Calculated properties

Y2InP(11-20) slab (space group R-3m), 7.7 Å thick film by HSE06 → density of states within about 0.2 eV of the Fermi energy 0.452 states/eV per atom
ScIrGa (space group P-62m) by PBEsol → lowest zone-center optical phonon frequency (negative if imaginary) 70.96 cm^-1
AgNi2GaF8(100) slab (space group Cmmm), 10.0 Å thick film by WC → magnetic moment 0.33 μ_B/atom
Ba3Sr3Mg2(100) slab (space group Immm), 8.9 Å thick film by r2SCAN+SOC → WF 2.50 eV
Ca4Pt3Ag (space group R-3m) by PBEsol → V/N 21.0 Å³ per atom
Ti4In(010) slab (space group Immm), 7.8 Å thick film by LDA (remark: doubtful: it includes the strain energy of another functional's geometry) → surface energy γ 2.12 J/m²
GeC (space group P2/m), V_C (q = 0) defect (site 2 of 2), 32-atom supercell by r2SCAN50 (remark: doubtful: the moment doesn't fit the electron count, so bands are partly filled on this k-mesh) → calculated occupied-unoccupied gap 0.000 eV, M_tot per cell 0.750 Bohr magnetons, maximum spin magnetic moment on a single atom 0.352 Bohr magnetons
LiVO2 (space group I41/amd) by BEEF-vdW → density of states within about 0.4 eV of the Fermi energy 0.503 states/eV per atom, maximum spin magnetic moment on a single atom 1.612 Bohr magnetons
Hf5NbFe4(101) slab (space group P4/mmm), 9.2 Å thick film by PBEsol (remark: doubtful) → density of states within about 0.2 eV of the Fermi energy 1.008 states/eV per atom, spin polarisation of the electronic states near the Fermi level -5.34 %, maximum spin magnetic moment on a single atom 2.285 Bohr magnetons
Sc2Ni (space group Fd-3m), Co_Ni defect, substituted fraction x = 1/8 by LDA (remark: doubtful: it includes the strain energy of another functional's geometry) → substitution energy 0.23 eV
Co4NiCu2 (space group R3m) by EV93 → density of states within about 0.4 eV of the Fermi energy 0.943 states/eV per atom, spin polarisation of the electronic states near the Fermi level -67.53 %, maximum spin magnetic moment on a single atom 1.717 Bohr magnetons
Lu2Sc2CS3 (space group Cmmm) by PET-OMAD-S (machine-learned potential) → transverse wave speed c_T in a polycrystalline solid 3.122 km s⁻¹, elastic-constant Debye temperature T_D 400.9 K
Y8FeGa2 (space group C2/m), (100) surface, 8.5 Å film by WC (remark: doubtful: it includes the strain energy of another functional's geometry) → surface energy γ 1.26 J/m²
Ta3MoZn8 (space group P3m1), Cu_Zn defect (site 1 of 4), substituted fraction x = 1/24 by BEEF-vdW (remark: doubtful: it includes the strain energy of another functional's geometry) → substitution energy 0.16 eV
TlO4Br(001) slab (space group Pnma), 7.6 Å thick film by r2SCAN → E_vac − E_VBM 7.90 eV
LiAuH2(11-20) slab (space group R-3m), 7.8 Å thick film by HSE06 → E_vac − E_VBM 5.23 eV
Ba2OHI (space group C2/m) by HISS → calculated minimum vertical band gap 5.068 eV, m_h* (harmonic average over directions) 2.003 m0
Ti3VTe8 (space group R-3m), neutral Te-on-Ti antisite, 24-atom cell by HSEsol → M_tot per cell 3.774 Bohr magnetons, maximum spin magnetic moment on a single atom 2.086 Bohr magnetons
Sc4GaAl2N7 (space group Cm), Ti_Sc defect (site 3 of 4), substituted fraction x = 1/12 by HSE06 → calculated largest energy gap near the Fermi level 1.583 eV, calculated occupied-unoccupied gap 0.000 eV
Ni5Si (space group P-62m), Ag_Ni defect (next to 9 Ni and 3 Si), substituted fraction x = 1/30 by SevenNet-0 (machine-learned potential) → substitution energy 1.46 eV
Ca2Ir2Ga (space group Immm) by PBEsol → density of states within about 0.2 eV of the Fermi energy 0.441 states/eV per atom
PdAu4Ag3(100) slab (space group I4/mmm), 8.1 Å thick film by r2SCAN → surface energy γ 1.12 J/m²
SrAu3Zn2 (space group P6/mmm), Al substituting for Zn, 1 in 12 by r2SCAN+SOC (remark: doubtful: it includes the strain energy of another functional's geometry) → substitution energy -0.33 eV
MgSc2N (space group P63/mmc) by HSE06 (remark: doubtful: it includes the strain energy of another functional's geometry) → formation energy per atom -1.02 eV/atom
Sc5Ir4Ga(110) slab (space group P4/mmm), 4.5 Å thick film by r2SCAN → WF 3.75 eV
Ca2Pt3PdSi4 (space group C222), V_Pt (q = 0) defect (5-fold site), 30-atom simulation cell, with respect to the elemental phases by HSE06 (remark: doubtful: it includes the strain energy of another functional's geometry) → defect formation enthalpy ΔH_f 3.52 eV
CaIrIn4(001) slab (space group Pmma), 14.9 Å thick film by HSE06 (remark: doubtful: it includes the strain energy of another functional's geometry) → surface energy γ 0.96 J/m²
PtSbTe(001) slab (space group P213), 13.1 Å thick film by HSE06 (remark: doubtful: it includes the strain energy of another functional's geometry) → surface energy γ 0.35 J/m²
InGa7TeSe7 (space group P3m1), Sb_Se defect (site 3 of 7), substituted fraction x = 1/21 by N12 (remark: doubtful: it includes the strain energy of another functional's geometry) → substitution energy 1.79 eV
Sr2PtZn3Ge4 (space group P-4m2) by HISS → density of states within about 0.4 eV of the Fermi energy 0.291 states/eV per atom
RbNaHg2Br6 (space group R-3) by r2SCAN (remark: doubtful: it includes the strain energy of another functional's geometry) → formation energy per atom -1.18 eV/atom
Ti3VC3(001) slab (space group Cmcm), 6.5 Å thick film by PBEsol → density of states within about 0.2 eV of the Fermi energy 0.488 states/eV per atom